Calculated properties

compound & space group & case & functional & remark & result \\
\hline
4H-carborundum & - & hydrogen–phosphorus complex ($\mathrm{H_{i}}$–$\mathrm{P_{Si}}$), 4H polytype, charge 0, Cs symmetry, local vibrational mode: the 2nd highest of 5 & PBEsol at r2SCAN's lattice & - & harmonic wavenumber 1454 cm-1 \\
OH-terminated α-cristobalite SiO$_2$(101) with 4.9 single Si-OH groups per nm² & - & band of the torsion of OH bonded to Si (one mode per cell) at the reacting site before the step O-HfCl3* + H2S → O-HfCl2(SH)* + HCl (earlier: HfCl4 binds at O-H and loses Cl as HCl), in-plane cell area of 1.6 nm² & rev-vdW-DF2 & such values missed their lab check in r2SCAN+rVV10 & harmonic wavenumber 501 cm-1 \\
β-Si3N4 & P63/m & interstitial H, charge -1, Cs symmetry, local vibrational mode: the 2nd highest of 3 & r²SCAN & - & harmonic wavenumber 1806 cm-1; harmonic wavenumber (D in place of the defect's H) 1317 cm-1 \\
gaseous OsH2 & - & name: osmium dihydride & ωB97X-D3(BJ) & - & harmonic wavenumber (mode 1 of 3 in ascending order) 687 cm-1; harmonic wavenumber (mode 2 of 3 in ascending order) 2234 cm-1; harmonic wavenumber (mode 3 of 3 in ascending order) 2260 cm-1 \\
hydroxylated rutile SnO2(110), with 4.7 terminal OH and 4.7 bridging OH per nm² & - & band of the O-H stretch of weakly hydrogen-bonded OH bonded to Sn (6 modes per cell), in-plane cell area of 1.3 nm² & PBEsol & such values missed their lab check in r2SCAN+rVV10 & harmonic wavenumber (intensity-weighted mean) 3569 cm-1 \\
pristine Si(100) in the p(2×2) asymmetric-dimer structure & - & band of the rock of CH3 bonded to Si (mixed with the antisymmetric Si-C stretch of CH3 bonded to Si; the 2nd highest in wavenumber of 3 such; 2 modes per cell) at the reacting site after the step SiMe3Cl → SiMe3* + Cl*, in-plane cell area of 1.2 nm² & rev-vdW-DF2 & the product may have lower forms & harmonic wavenumber (intensity-weighted mean) 726 cm-1 \\
Mo(110) with no preadsorbed species & - & band of the scissor of CH2 bonded to C and S (one mode per cell) at the reacting site after the step EtSH → SEt* + H* (EtSH dissociates at a bond to H), in-plane cell area of 1.1 nm² & rev-vdW-DF2 & such values missed their lab check in r2SCAN+rVV10; the product may have lower forms & harmonic wavenumber 1403 cm-1 \\
fully passivated Ge(100)-2×1 with one OH on each dimer atom along one side of the row and one H on each along the other & - & band of the torsion of OH bonded to Ge (2 modes per cell), in-plane cell area of 1.3 nm² & r2SCAN+rVV10 & - & harmonic wavenumber (intensity-weighted mean) 326 cm-1; harmonic wavenumber with D in place of H 233 cm-1 \\
AlN(10$\bar{1}$0) with all Al on-top sites singly occupied by NH$_2$ and all N on-top sites by H & - & band of the N-H stretch of NH bonded to Al and Hf (one mode per cell) at the reacting site after the step N-H* + Hf(NEtMe)4 → N-Hf(NEtMe)3* + HNEtMe, in-plane cell area of 0.9 nm² & rev-vdW-DF2 & the product may have lower forms & harmonic wavenumber 3294 cm-1 \\
monoclinic gallia & - & silicon atom occupying a gallium lattice site (SiGa), charge +1, at a 4-fold site of Ga, Cs symmetry, local vibrational mode: the highest of 4, mainly a stretch of O-Si & r²SCAN & its lab check passed, but had no case like this & harmonic wavenumber 891 cm-1; harmonic wavenumber (³⁰Si in place of ²⁸Si at the defect's Si) 881 cm-1; harmonic wavenumber (¹⁸O in place of ¹⁶O at an O 1.65 Å from the defect's Si) 873 cm-1 \\
gaseous BI2⁻ & - & singlet, anion of: boron diiodide & ωB97X-D3(BJ) & - & harmonic wavenumber (mode 1 of 3 in ascending order) 97 cm-1; harmonic wavenumber (mode 2 of 3 in ascending order) 379 cm-1; harmonic wavenumber (mode 3 of 3 in ascending order) 405 cm-1 \\
zinc-blende Si$_{0.5}$Ge$_{0.5}$ & F$\bar{4}$3m & interstitial carbon atom ($\mathrm{C_{i}}$), an ordered alloy, charge 0, C2v symmetry, local vibrational mode: the highest of 3 & RPBE at r2SCAN's lattice & - & harmonic wavenumber (64-site cell, one k-point) 992 cm-1 \\
alpha-gallium(III) nitride & - & vacancy–boron complex (VGa–BGa), charge -3, C1 symmetry, local vibrational mode: the 3rd highest of 6 found about its light atoms, in a phonon gap & HSE06 at r2SCAN's lattice & its lab check passed, but had no case like this; the defect has a further local mode, which wasn't calculated; further local modes may be missing & harmonic wavenumber 506 cm-1 \\
hydroxyl-covered (0001) face of alpha-Al$_2$O$_3$ with 15.3 bridged OH groups/nm² & - & band of the bend of OH bonded to two Al (the 4th highest in wavenumber of 4 such; one mode per cell) at the reacting site before the step O-H* + SiMe3Cl → O-SiMe3* + HCl, in-plane cell area of 1.4 nm² & r2SCAN+rVV10 & such values missed their lab check in r2SCAN+rVV10; less sure, as it couples to atoms that were held & harmonic wavenumber 764 cm-1; harmonic wavenumber with D in place of H 610 cm-1 \\
monoclinic HfO2 & P21/c & In on Hf's site next to N on O's site, charge +4, at a 3-fold site of O, C1 symmetry, local vibrational mode: the highest of 3, mainly a stretch of O-N & RPBE at r2SCAN's lattice & its lab check passed, but had no case like this; the structure may be metastable in r2SCAN & harmonic wavenumber 1287 cm-1 \\
clean Si0.25Ge0.75(001)-2×1 & - & gain peak (mostly the symmetric Si-H stretch of SiH2 bonded to two Si) in the infrared difference spectrum (after less before, reacting groups only, field normal to the surface, 20 cm-1 line width) of the step Si2H6(g) → Si2H5* + H* (at the two atoms of one dimer (bare Si and bare Si)), 2.5 nm² cell & r2SCAN+rVV10 & the product may have lower forms & harmonic wavenumber 2175 cm-1 \\